Calculated properties

Crystal  System  Theory  Remark  Mean surface-adsorbate O-Si bond length [angstrom]  Mean Bader charge of the largest adsorbed fragment of a molecule [e]  Change in the cell's dipole moment from the uninhibited surface (positive if its positive end points outward) [e Å]
amorphous SiO2 with 4.1 OH/nm²  full inhibitor layer of butanoic acid (bound by nPrCOOH + OH* → C4H7O2* + H2O), 3.4 molecules per nm² in a 1.45 nm² surface cell  r²SCAN+rVV10  one patch of a glass that a learned potential made; the slab has a lower form  1.64  -0.84  0.44